Simulation summary

WAlO4 (space group #12) was studied in MS0 (remark: doubtful: it includes the strain energy of another functional's geometry), where its formation energy per atom equals -2.59 eV per atom. Zr-site Sc (Sc_Zr) (14-fold site) in Zr3Pt5 (space group #123) (1/12 substitution) was studied in r2SCAN+rVV10 (remark: doubtful), where its substitution energy equals -0.10 eV. Within DFT-r2SCAN, a neutral Nb antisite on the Al site (Nb_Al) (next to 8 Al, 1 Nb, 1 Ti and 2 W) in TiNb2WAl12 (space group #35) (48-site supercell, all Δμ = 0 relative to the elemental phases) is found to have a formation energy E_f of 1.00 eV. Within SevenNet-0 (machine-learned potential), ScNbO4 (space group #88) is found to have a mean atomic volume of 11.4 Å^3/atom. Within DFT-HSE06, Ni3CuAl6 (space group #156) is found to have a DOS within ~0.4 eV of EF of 0.178 states/eV per atom. Within DFT-HSE06, Nb at a substitutional site (Nb_Cr) (14-fold site) in Cr (space group #223) (1/32 substitution) is found to have a substitution energy of 0.76 eV. Within DFT-PBEsol, Rh2Ni (space group #164) is found to have a formation energy per atom of 0.06 eV per atom. Within r2SCAN-L, Hg substituting for Au in Pd2NiAu (space group P4/mmm) (1 in 8) (remark: doubtful: it includes the strain energy of another functional's geometry) is found to have a substitution energy of 0.04 eV. The (001) surface plane of SrLa2SnO6 (space group #14) (film 12.0 angstroms in thickness) was studied in N12, where its valence band maximum below the vacuum level equals 4.83 eV. W-site In (In_W) in D019 WIr3 (1/6 substitution) was studied in N12, where its DOS within ~0.4 eV of EF equals 0.493 states/eV per atom. Within SevenNet-0 (machine-learned potential), ZrAuCuNi3 (space group #160) is found to have a mean atomic volume of 13.6 Å^3/atom. The (001) surface of Hf5Ru6Sn (space group Immm) (20.4 Å film) was studied in optB88-vdW, where its DOS within ~0.2 eV of EF equals 0.390 states/eV per atom.